Relaxed structures from a DFT study of Mg on Hf's site near the interface of amorphous HfO2 on amorphous InGaZn4O7

They can include metastable forms and reference structures, such as a clean host or a free molecule. Learned potentials proposed many of the starting structures, and made any amorphous part.

A periodic cell (Ga22Hf79In22MgO314Zn88, charge -2), relaxed in HSE06:
526
Lattice="11 11 0 -11 11 0 0 0 26.5684" pbc="T T T"
O -6.621 8.609 0.126
O 4.38 8.607 0.128
O -0.059 7.109 0.546
O 2.933 17.48 0.649
O -0.06 18.108 0.555
O 2.929 6.478 0.651
In 1.456 2.51 0.821
In 1.469 13.514 0.828
O -4.241 8.956 0.911
O 6.763 8.952 0.909
O -1.295 9.492 0.887
O -1.299 20.489 0.894
Zn 0.149 10.784 1.042
Zn 0.144 21.784 1.035
Zn -3.665 7.092 1.099
Zn -3.671 18.084 1.1
O -4.844 5.541 1.323
O -4.849 16.529 1.319
O 1.265 4.467 1.443
Zn -8.157 8.369 1.426
Zn 2.848 8.364 1.435
Zn -5.107 12.772 1.4
Zn 5.907 12.773 1.403
O 1.281 15.471 1.447
O -9.156 9.963 1.499
O 1.847 9.958 1.498
O -5.857 10.963 1.501
O 5.154 10.962 1.512
In -3.03 10.493 1.566
In 7.968 10.496 1.568
O -0.142 1.581 2.015
Zn 4.408 6.035 1.965
O -0.135 12.583 2.013
Zn 4.411 17.042 1.963
Zn 3.313 11.063 2.147
Zn -0.841 7.915 2.175
Zn -7.695 11.069 2.151
Zn -0.847 18.917 2.181
O -3.179 12.416 2.278
O 7.818 12.416 2.296
Zn -5.484 9.145 2.487
Zn 5.521 9.135 2.488
O -8.385 12.875 2.45
O 2.623 12.87 2.452
O -5.594 14.193 2.59
O 5.416 14.198 2.594
O -2.112 4.112 2.692
Zn -4.091 4.364 2.703
O -2.118 15.109 2.689
Zn -4.098 15.355 2.703
Ga -1.703 2.352 2.764
O -2.577 7.233 2.781
Ga -1.702 13.351 2.756
O -2.582 18.228 2.781
O -6.791 7.811 2.878
O 4.212 7.804 2.883
Zn 1.469 5.163 3.186
Zn 1.475 16.17 3.188
O 3.45 5.406 3.598
O -3.975 9.948 3.572
O 7.028 9.943 3.57
O 3.456 16.41 3.595
Zn 0.982 1.843 3.703
O 0.111 6.496 3.662
Zn 0.986 12.842 3.702
In -7.266 14.202 3.722
In 3.739 14.205 3.717
O 0.108 17.491 3.665
O -0.752 9.162 3.924
O -0.755 20.16 3.923
O -7.044 10.599 4.013
O 3.958 10.595 4.013
In -1.962 5.697 4.124
In -1.971 16.695 4.12
O 1.721 3.523 4.421
Zn -2.803 8.664 4.416
Zn 8.199 8.669 4.424
Zn -5.244 11.205 4.416
Zn 5.76 11.203 4.405
O 1.726 14.523 4.415
O -1.046 1.877 4.502
O -1.047 12.876 4.495
O -3.915 4.88 4.625
Ga 3.596 7.029 4.615
O 2.174 8.354 4.588
O -3.924 15.877 4.624
Ga 3.597 18.036 4.606
O 2.172 19.356 4.58
Zn -0.874 10.94 4.716
Zn 10.131 10.938 4.722
Ga 0.392 7.943 4.776
Ga 0.391 18.942 4.773
O -5.995 13.078 5.046
O 5.009 13.076 5.04
O -9.748 11.304 5.091
O 1.258 11.304 5.089
Ga -8.284 10.034 5.169
Ga 2.72 10.031 5.171
Zn -4.642 14.365 5.503
Zn 6.361 14.363 5.492
O -2.721 7.191 5.666
O -5.968 7.383 5.706
O 5.031 7.385 5.71
O -2.733 18.189 5.663
Zn 1.043 4.681 5.897
O -0.963 4.958 5.859
Zn 1.033 15.685 5.881
O -0.972 15.955 5.854
Zn -1.439 3.058 6.098
Zn -4.482 6.152 6.081
O -2.126 10.425 6.098
O 8.879 10.414 6.101
Zn -1.445 14.056 6.093
Zn -4.492 17.148 6.084
O 2.376 6.092 6.218
O 2.37 17.09 6.205
O -5.023 10.846 6.405
O 5.984 10.84 6.396
Ga 1.175 1.351 6.647
O 0.079 7.939 6.582
Ga 1.179 12.349 6.642
O 0.073 18.937 6.578
O -3.243 13.421 6.734
O 7.76 13.419 6.731
Zn -5.706 8.956 6.832
Zn 5.296 8.955 6.836
Zn -6.335 12.335 6.789
Zn 4.669 12.32 6.775
O 0.464 3.001 6.926
O -7.739 9.492 6.882
O 3.267 9.503 6.891
Ga -3.341 11.509 6.938
Ga 7.664 11.505 6.933
O 0.465 14 6.909
O -5.66 15.507 6.893
O 5.347 15.507 6.885
In -1.542 6.568 7.324
Zn -0.836 9.582 7.343
In -1.558 17.575 7.315
O -8.157 12.114 7.378
O 2.846 12.125 7.386
Zn 3.709 16.347 7.446
Zn -0.826 20.582 7.358
Zn 3.698 5.334 7.477
Zn 2 7.694 7.55
Zn 1.996 18.692 7.536
O 0.074 0.327 7.709
O 0.081 11.322 7.702
O -3.382 5.547 7.975
O -3.397 16.557 7.985
O -4.742 8.341 8.427
O 6.252 8.351 8.438
In -4.452 14.699 8.448
In 6.558 14.691 8.433
Ga -8.331 10.47 8.48
Ga 2.67 10.478 8.488
O -5.788 13.05 8.536
O 5.224 13.04 8.515
Zn 0.623 3.896 8.731
O -0.339 5.58 8.738
O -1.656 8.418 8.719
O -3.327 11.27 8.744
O 7.678 11.268 8.74
Zn 0.634 14.908 8.7
O -0.345 16.581 8.714
O -1.651 19.408 8.727
O 3.472 6.906 8.777
O 1.441 9.135 8.844
O 3.475 17.9 8.752
O 1.435 20.124 8.836
O 2.587 4.177 8.909
O 2.593 15.172 8.899
Zn 3.316 13.388 9.213
Zn -7.699 13.395 9.253
Ga 0.251 0.95 9.446
Ga 0.248 11.952 9.435
In -4.233 6.499 9.611
O -6.808 10.258 9.605
O 4.182 10.27 9.633
Zn -5.252 11.526 9.594
Zn 5.749 11.533 9.601
In -4.273 17.512 9.614
Zn -6.432 8.316 9.677
Zn 4.547 8.327 9.708
In -3.322 9.371 9.831
In 7.68 9.366 9.829
O -8.945 11.811 9.802
O 2.05 11.827 9.812
O -0.311 13.622 9.809
O -0.304 2.611 9.857
O -5.662 15.955 10.036
O 5.359 15.953 10.031
In -0.134 8.966 10.235
In -0.119 19.962 10.251
In 3.281 5.572 10.432
O -0.899 10.921 10.368
O 10.103 10.905 10.363
Zn -2.748 12.394 10.433
Zn 8.277 12.392 10.403
O -3.646 14.163 10.408
O 7.363 14.159 10.392
In 3.303 16.561 10.401
Ga -0.731 16.944 10.447
Ga -0.686 5.938 10.488
O -2.537 6.122 10.875
O -4.731 8.036 10.934
O 6.228 8.056 10.946
O -2.569 17.13 10.863
O 0.541 7.187 10.997
O 0.509 18.162 11.018
O -4.079 11.041 11.096
O 6.93 11.037 11.088
O -6.995 13.171 11.1
O 4.045 13.179 11.062
Zn -5.462 14.391 11.373
Zn 5.572 14.41 11.375
O -7.233 7.336 11.536
O -2.02 8.898 11.482
In -7.649 11.063 11.539
O -2.028 19.895 11.486
Zn -2.517 4.272 11.615
O 3.737 7.361 11.582
In 3.332 11.071 11.554
Zn -2.572 15.303 11.648
O -0.503 4.578 11.726
O -0.539 15.603 11.712
Zn -0.245 13.669 11.768
Zn -0.19 2.631 11.851
O -9.392 9.915 11.919
O 1.585 9.956 11.966
Zn 2.054 19.058 12.033
O 2.418 4.737 12.147
Zn 2.009 8.079 12.083
O 2.42 15.784 12.148
Zn -1.555 10.659 12.236
Zn 9.432 10.664 12.231
O -1.911 12.644 12.293
O 9.076 12.641 12.263
Zn 2.741 13.784 12.415
Zn -2.749 7.421 12.516
O -6.238 9.827 12.521
Zn -2.738 18.418 12.518
Ga -5.827 8.05 12.567
Ga 5.164 8.054 12.606
O 4.754 9.862 12.59
Zn -8.303 13.684 12.554
Zn 6.42 10.842 12.944
Zn -4.627 10.86 12.958
O 1.026 12.947 12.988
O 1.016 1.814 13.061
Zn 0.678 5.403 13.136
Zn 0.564 16.561 13.064
O -5.798 15.048 13.176
O 5.154 15.066 13.189
O -4.526 7.044 13.437
O 6.514 7.05 13.437
O -2.792 4.125 13.535
O -7.218 11.939 13.486
O 3.695 12.022 13.479
Zn -9.955 10.937 13.613
O -2.782 15.144 13.571
O 1.425 7.212 13.697
Zn 1.047 10.943 13.707
O 1.466 18.254 13.667
Zn 3.518 4.969 13.784
O -4.438 12.655 13.808
O 6.524 12.672 13.758
Ga 8.265 13.298 13.83
Zn 3.502 16.07 13.8
O -1.435 17.704 13.841
O -1.513 6.73 13.886
O -0.793 10.025 13.882
Ga -2.721 13.315 13.87
O -0.771 21.026 13.857
Zn -4.468 5.104 13.994
Zn -4.483 16.106 14.021
Zn -0.267 8.145 14.27
O -3.817 9.603 14.261
O 7.198 9.619 14.279
Zn -0.247 19.177 14.272
O 2.946 14.25 14.434
O 3.008 3.193 14.46
O -6.554 8.295 14.626
O 4.516 8.258 14.628
Zn -6.964 10.327 14.639
Zn 4.096 10.335 14.604
O -0.033 15.368 14.646
O 0.015 4.376 14.67
Hf -6.197 13.281 14.722
Hf 4.812 13.269 14.687
O 2.204 9.824 14.911
O -8.934 9.993 15.036
Hf 1.118 13.758 15.01
O 9.205 12.455 15.131
Mg 1.192 2.853 15.155
O -1.68 12.572 15.186
Hf -1.635 5.266 15.314
O 3.166 5.886 15.429
Hf 2.56 7.801 15.357
Hf 8.77 10.34 15.386
Hf -2.263 10.35 15.373
Hf -1.69 16.339 15.366
Hf 2.518 18.818 15.407
Hf -4.476 7.86 15.509
Hf 6.533 7.882 15.522
O 3.071 16.868 15.509
O -3.717 5.915 15.618
O 0.954 11.922 15.616
O -3.696 16.944 15.629
O 4.824 11.734 16.015
O 5.085 14.827 16.025
O -5.794 14.86 16.018
O 0.628 7.974 16.099
O -2.553 8.388 16.13
O -6.244 11.745 16.069
O 0.594 18.759 16.057
O -2.52 19.356 16.131
O -2.761 3.782 16.195
O -2.746 14.817 16.247
O 0.747 1.355 16.339
O -3.458 11.497 16.543
O -0.755 10.024 16.616
O -0.663 20.967 16.554
O 7.621 11.396 16.672
O 1.838 14.37 16.825
O 1.976 3.561 16.916
Hf 1.302 10.317 16.867
O -5.619 6.586 16.99
O 5.389 6.589 17.009
O -5.154 9.131 16.955
O 5.851 9.129 16.978
Hf -9.686 10.523 16.982
Hf 3.485 4.773 17.107
O -1.172 6.054 17.137
O -8.095 8.77 17.169
O 2.891 8.78 17.162
Hf -2.242 13.1 17.215
Hf 8.844 13.086 17.168
Hf 3.395 15.693 17.174
O -1.201 17.044 17.186
Hf -4.369 4.696 17.339
Hf -0.896 8.052 17.446
Hf -4.363 15.733 17.387
Hf -0.842 19.064 17.451
Hf -5.148 11.089 17.667
Hf 5.877 11.088 17.693
O -0.754 3.505 18.072
O 1.951 11.729 18.076
O -0.739 14.526 18.081
Hf -6.515 7.944 18.156
Hf 4.47 7.955 18.17
Hf 1.015 2.321 18.287
O -8.845 11.689 18.342
O -0.841 12.046 18.294
O 7.284 13.781 18.27
O -3.735 13.873 18.319
O -0.908 0.975 18.361
O 3.027 6.283 18.399
O 3.014 17.255 18.404
Hf 0.913 13.329 18.521
O -6.074 15.269 18.51
O 4.908 15.252 18.495
O 0.342 9.401 18.622
O 0.419 20.377 18.601
O -3.328 5.777 18.722
O -3.324 16.845 18.789
O -2.235 8.659 18.921
O -2.197 19.644 18.943
O -6.241 9.877 18.962
O 4.707 9.897 18.951
O -3.505 11.282 19.003
O 7.394 11.191 19.137
Hf -1.449 5.088 19.166
O -5.883 12.498 19.22
O 5.087 12.497 19.225
O 2.327 14.817 19.222
Hf -1.439 16.125 19.206
O 0.325 6.877 19.346
O 2.306 3.791 19.358
O 0.309 17.85 19.352
Hf -1.644 10.611 19.557
Hf 9.298 10.613 19.604
O -5.374 7.428 19.834
O 5.62 7.444 19.828
Hf 1.846 5.664 20.112
Hf -6.83 14.229 20.076
Hf 4.189 14.223 20.089
Hf 1.839 16.672 20.132
Hf -3.343 7.692 20.295
Hf 7.658 7.666 20.28
Hf -3.811 12.981 20.303
Hf 7.188 12.976 20.314
O -2.364 3.613 20.364
Hf 1.047 8.752 20.365
O -2.361 14.633 20.384
Hf 1.051 19.759 20.375
O 0.62 1.98 20.453
Hf -6.658 10.965 20.546
O 0.617 12.996 20.516
O -8.597 10.261 20.637
O 2.383 10.306 20.578
Hf 4.346 10.957 20.565
O -0.081 4.692 20.724
O 2.706 7.577 20.726
O -0.064 15.669 20.744
O 2.705 18.55 20.73
O -2.03 12.119 20.836
O -2.041 6.39 20.922
O 8.942 12.117 20.891
O -0.142 10.326 21.041
O -2.023 17.39 20.952
O -0.153 21.308 21.04
O -5.109 14.398 21.119
O 5.891 14.419 21.105
O 3.615 5.05 21.217
O -7.651 12.654 21.193
O 3.32 12.66 21.171
O 3.561 15.97 21.223
O -2.66 9.509 21.282
O 8.325 9.492 21.324
O -4.847 11.504 21.421
Hf -0.944 2.72 21.493
O 6.118 11.523 21.475
Hf -1.007 13.729 21.567
Hf 4.682 7.333 21.663
Hf -6.311 7.372 21.675
Hf -9.438 11.742 21.774
Hf 1.571 11.715 21.833
O -6.282 9.432 21.884
O 4.711 9.411 21.877
O -0.061 7.961 22.058
O -0.056 18.946 22.067
O 6.7 7.945 22.155
O -4.289 7.973 22.161
O 1.389 5.9 22.327
O 1.389 16.891 22.345
Hf -0.793 5.867 22.444
Hf -0.795 16.884 22.485
O -5.258 5.884 22.659
O 5.755 5.862 22.677
Hf -4.41 10.029 22.703
Hf 6.595 10.007 22.695
O -3.143 13.515 22.678
O 7.779 13.502 22.7
Hf -1.109 9.848 22.847
O -0.161 1.157 22.912
O 1.744 3.245 22.939
O -0.171 12.134 22.946
O 1.715 14.205 22.946
Hf -1.109 20.835 22.856
O -9.465 9.704 23.023
O 1.568 9.716 23.004
Hf -4.467 15.04 22.969
Hf 6.523 15.052 22.981
Hf 2.961 4.671 23.143
O -0.707 3.91 23.158
O -0.707 14.919 23.203
Hf 2.929 15.632 23.155
O -2.725 5.472 23.441
O 3.573 7.253 23.371
Hf 1.545 7.692 23.423
O 3.576 18.286 23.377
Hf 1.549 18.69 23.44
O -2.722 16.464 23.456
O 8.275 10.847 23.575
O -2.719 10.865 23.558
O -6.383 14.465 23.63
O 4.608 14.461 23.634
O -2.163 8.252 23.781
O -8.662 11.975 23.762
O 2.375 11.958 23.772
O -2.154 19.226 23.782
Hf -3.896 7.066 24.092
Hf -3.902 18.057 24.093
O -5.277 11.581 24.225
O 5.71 11.581 24.261
Hf 0.528 2.461 24.449
O -0.025 6.723 24.475
O -4.944 8.881 24.498
O 6.062 8.878 24.497
Hf 0.515 13.456 24.485
O -0.027 17.716 24.491
Hf -3.252 12.486 24.643
Hf 7.748 12.491 24.627
O -0.245 9.683 24.761
Hf -6.966 12.861 24.831
O -0.267 20.689 24.78
Zn -1.873 4.116 24.863
O 2.467 5.654 24.866
Hf 4.056 12.855 24.854
Zn -1.88 15.122 24.895
O 2.465 16.661 24.861
Hf -9.195 10.423 24.978
Hf 1.822 10.419 24.989
O -3.838 14.55 24.971
O 7.165 14.568 24.982
O -1.466 2.089 25.084
O -1.472 13.086 25.116
O 2.144 8.403 25.249
O -5.407 6.118 25.265
O 5.588 6.114 25.272
O 2.133 19.405 25.265
Hf -7.1 7.154 25.467
Hf 3.895 7.151 25.471
O 2.381 2.894 25.567
Hf -1.15 8.086 25.631
O 2.376 13.897 25.564
Hf -1.158 19.084 25.645
O -0.023 4.105 25.703
O -7.353 11.003 25.729
O -0.026 15.102 25.73
O 3.645 11.008 25.766
O -2.814 6.998 25.908
O -2.816 17.986 25.913
O 0.806 0.882 26.043
Hf -5.457 10.172 26.049
O 0.813 11.878 26.046
Hf 5.551 10.172 26.054
O -3.736 11.374 26.311
O 7.263 11.386 26.322
Zn -5.122 15.381 26.254
Zn 5.892 15.393 26.264
Hf 1.073 5.638 26.376
O -5.926 13.585 26.365
O 5.071 13.604 26.384
Hf 1.077 16.644 26.382
